When SF₄(ads) on bare cubic-phase TaN(100), distorted (coverage 0.65 per nm², reacted: split into S (on Ta) and 4 × F (on Ta), 4 S-F bonds opened) is calculated with rev-vdW-DF2 (remark: the thin slab distorts; the surface is metastable, as it has a lower form), the shortest adsorbate–surface S–Ta distance is 2.16 Å.